Computed values

According to DD-PBE0 on HSE06 geometries, F on O's site next to Zr on Hf's site in monoclinic HfO2 in P21/c (charge 0, spin 1/2, on the O site with 3 Hf at a mean 2.08 Å, about C1 symmetry, nucleus: Hf with 7 O at 2.03 to 2.25 Å, 3.37 Å from the atom with the most spin) (remark: hardly checked against measurements for such a metal; the isotropic part lacks core polarization) has an isotropic ¹⁷⁷Hf hyperfine coupling a of -5.05 MHz and an axial ¹⁷⁷Hf hyperfine coupling b (A∥ = a + 2b) of 0.61 MHz.

At the DD-r2SCAN level, Ru on the Zn site in B4 ZnO (net spin 4 μB at charge +2 and 5 μB at charge +1, in a metastable form at charge +2) (remark: a lower electronic state was found; such values missed their lab check) shows a relaxation energy (charge +2, from the geometry of charge +1) of 1.63 eV and a relaxation energy (charge +1, from the geometry of charge +2) of 2.11 eV.

At the HISS level, Hf on Si's site near the interface of orthorhombic Hf0.5Zr0.5O2(100) on amorphous SiO2 (2.1 Å into the amorphous SiO2 from interface 2, at a site bonded to 4 O, Fermi level at the VBM of orthorhombic Hf0.5Zr0.5O2, against hcp Hf and Si) (remark: one site in one model; includes a wider rearrangement of the stack; not converged with the cell's size; a hybrid's energy for a metal is a doubtful reference; not checked against measurements) shows a formation energy (charge +1) of -3.14 eV and a formation energy (charge 0) of -0.84 eV.

At the ωB97X-D3(BJ) level, the gas-phase ligand exchange Zr(N(CH3)2)4 + SiH2Cl2 → Zr(N(CH3)2)3Cl + SiH2ClN(CH3)2 shows a reaction entropy at 298 K and 1 bar of -2.2 J/(mol K) and a zero-point contribution to the reaction enthalpy of 6.8 kJ/mol.

At the r2SCAN+rVV10 level, the reaction O-AlMeCl* + H → O-AlMe* + HCl (ligand's removal by a hydrogen atom; following O-H* + AlMe2Cl → O-AlMeCl* + CH4; the grafted Al is bonded to one O and one OH of the surface) on (101)-oriented alpha-cristobalite SiO2 with a silanol number of 4.9 OH/nm2 (all single silanols) (1.63 nm² cell) shows a zero-point correction to the activation barrier (from the adsorbed state) of 0.06 eV, a zero-point correction to the transition-state energy (relative to the separated reactants) of 0.10 eV and a zero-point correction to the reaction energy (from the separated reactants to the separated products) of 0.12 eV.

At the r2SCAN on HSE06 geometries level, the O–W complex (O_i–W_Hf) in ordered Hf0.5Zr0.5O2 in Pc, monoclinic (polar orthorhombic phase, Hf and Zr in alternate (001) planes, charge -2, spin 1, about C1 symmetry, nucleus: Hf with 8 O at 2.07 to 2.35 Å, 3.5 Å from the atom with the most spin) (remark: hardly checked against measurements for such a metal; the isotropic part lacks core polarization) shows an isotropic ¹⁷⁷Hf hyperfine coupling a of 9.79 MHz and an axial ¹⁷⁷Hf hyperfine coupling b (A∥ = a + 2b) of 0.46 MHz.

According to HSE06 ΔSCF, an O atom (bonded to 1 Ga at 1.84 Å, 2 Zn at 1.95 to 2.05 Å and 1 In at 2.21 Å; 3.0 Å from the defect's centre; 4.1 Å into the amorphous InGaZn4O7 from the interface) at C on O's site with added H (charge 0; spin moment 1 μB; 1.4 Å into the amorphous InGaZn4O7 from the interface) in a stack of amorphous Al2O3 film on amorphous InGaZn4O7 (remark: atoms' shifts narrowly missed their lab check; one small model of the interface; the mean of any spin-split line; includes a wider rearrangement of the stack; atoms move off their sites) has a core-level O 1s binding-energy shift (relative to the same atom without the defect) of 0.63 eV.

At the G0W0@ωB97X-D3(BJ)//ωB97X-D3(BJ) level, gaseous AlCl2(OSiMe3) (name: dichloro(trimethylsiloxo)aluminium) shows a binding energy of occupied level 1 (counted from the highest, with levels of like energy grouped) of 10.8 eV.